According to HSE, amorphous ternary In-La-O oxide, In:La = 5:1 by atom count (remark: a learned potential made the glass; not checked against measurements) has a share of the highest filled state on In of 5 %, a share of the highest filled state on La of 2 % and a share of the highest filled state on O of 94 %.